At the optB88-vdW level, the (110) surface of TiTaC2 in P4/mmm (8.8 Å film) (remark: doubtful: it includes the strain energy of another functional's geometry) shows a surface energy of 1.85 J/m2.
At the MACE-MPA-0 (machine-learned potential) level, the (010) surface of Li2CuO2 in Immm (7.4 Å film) shows a surface energy of 0.67 J/m2.
According to PBE+D3(BJ), a (11-20)-oriented surface of AsP in R3m, No. 160 (12.7 Å thick film) (remark: doubtful: it includes the strain energy of another functional's geometry) has a surface energy of 0.94 J/m2.
At the SevenNet-l3i5 (machine-learned potential) level, a (110)-oriented surface of CuAu-type PtNi (5.8 Å thick film) shows a surface energy of 1.95 J/m2.
At the PW91 level, a (100)-oriented surface of GeSc2Se2Te2 in Imm2, No. 44 (8.5 Å thick film) (remark: doubtful: it includes the strain energy of another functional's geometry) shows a surface energy of 0.21 J/m2.
According to LDA, a (100)-oriented surface of NiCo2Si6 in Immm, No. 71 (5.7 Å thick film) (remark: doubtful: it includes the strain energy of another functional's geometry) has a surface energy of 2.02 J/m2.
At the PBEsol level, a (100)-oriented surface of ZrHfSr2O6 in I4/m, No. 87 (11.5 Å thick film) shows a surface energy of 1.23 J/m2.
At the PBEsol level, a (11-20)-oriented surface of AlGaAsSb in P3m1, No. 156 (6.3 Å thick film) shows a surface energy of 0.55 J/m2.
According to r²SCAN, the (010) surface of Al4P3As in Cm (7.9 Å film) has a surface energy of 0.98 J/m2.
At the PBEsol level, the (0001) surface of β-Si3N4 in P63/m (4.4 Å film) shows a surface energy of 3.06 J/m2. Experiment gives Si3N4 (phase not stated) a mean surface energy of 1.8 J/m² (clean powder).
According to PBE, the (10-10) surface of LaY in R-3m (7.4 Å film) has a surface energy of 0.93 J/m2.
According to PBEsol, a (110)-oriented surface of ordered Zr0.25Ti0.75N in P4/mmm, No. 123 (8.6 Å thick film) has a surface energy of 1.43 J/m2.
According to PET-OMat-S (machine-learned potential), a (010)-oriented surface of silver sulphide in Cmcm, No. 63 (3.7 Å thick film) has a surface energy of 0.08 J/m2.
At the PW91 level, a (0001)-oriented surface of 1T-MnLi2O2 (10.5 Å thick film) (remark: doubtful: it includes the strain energy of another functional's geometry) shows a surface energy of 0.48 J/m2.
According to PBEsol, the (110) surface of RuCoAl2 in P4/mmm (6.2 Å film) has a surface energy of 2.45 J/m2.
At the SevenNet-l3i5 (machine-learned potential) level, a (10-10)-oriented surface of dichromium carbide in P-3m1, No. 164 (7.3 Å thick film) shows a surface energy of 3.00 J/m2.
At the PBE level, the (001) surface of ZrTi4N5 in I4/m (4.3 Å film) (remark: doubtful: it includes the strain energy of another functional's geometry) shows a surface energy of 1.19 J/m2.
According to RPBE, the (110) surface of InBi in F-43m (9.7 Å film) (remark: doubtful: it includes the strain energy of another functional's geometry) has a surface energy of 0.17 J/m2.
According to SevenNet-l3i5 (machine-learned potential), the (100) surface of LiCu2P2 in I4/mmm (5.8 Å film) has a surface energy of 0.62 J/m2.
According to PBE+D3(BJ), a (001)-oriented surface of face-centered tetragonal indium (6.5 Å thick film) (remark: doubtful: it includes the strain energy of another functional's geometry) has a surface energy of 0.60 J/m2. Experiment gives In (I4/mmm) a mean surface energy of 0.674 J/m² (high temperature, near melting point).
At the PBE level, a (110)-oriented surface of MgTi in Pm-3m, No. 221 (14.1 Å thick film) (remark: doubtful: it includes the strain energy of another functional's geometry) shows a surface energy of 1.19 J/m2.
At the optB88-vdW level, a (11-20)-oriented surface of BeGeAs2 in R3m, No. 160 (9.7 Å thick film) (remark: doubtful: it includes the strain energy of another functional's geometry) shows a surface energy of 0.88 J/m2.
According to r2SCAN+SOC, a (11-20)-oriented surface of Pb2CGe in R3m, No. 160 (4.0 Å thick film) (remark: doubtful: it includes the strain energy of another functional's geometry) has a surface energy of 0.46 J/m2.
At the revPBE level, a (100)-oriented surface of IrTaSi2 in Pmn21, No. 31 (10.3 Å thick film) (remark: doubtful: it includes the strain energy of another functional's geometry) shows a surface energy of 1.29 J/m2.
At the LDA level, the (110) surface of zinc-blende InSb in F-43m (18.2 Å film) shows a surface energy of 0.52 J/m2.
At the PBE level, a (11-20)-oriented surface of LaH2F in P6/mmm, No. 191 (4.1 Å thick film) shows a surface energy of 0.47 J/m2.
At the PBE level, the (110) surface of PbGe in F-43m (6.8 Å film) shows a surface energy of 0.45 J/m2.
According to PBE, the (001) surface of IrO2 in Pa-3 (4.9 Å film) (remark: doubtful: it includes the strain energy of another functional's geometry) has a surface energy of 1.75 J/m2.
According to PBEsol, the (001) surface of orthorhombic BaI2 in Pnma (21.1 Å film) has a surface energy of 0.18 J/m2.
According to PBE, a (001)-oriented surface of AuPt3 in C2/c, No. 15 (6.9 Å thick film) (remark: doubtful: it includes the strain energy of another functional's geometry) has a surface energy of 1.19 J/m2.
According to PET-MAD-S 1.6 (machine-learned potential), the (110) surface of LaTh3Zn2 in Fmm2 (9.7 Å film) has a surface energy of 1.14 J/m2.
According to LAK, a (001)-oriented surface of ordered Sc0.5Al0.5N in I41/amd, No. 141 (4.2 Å thick film) (remark: doubtful: it includes the strain energy of another functional's geometry) has a surface energy of 1.36 J/m2.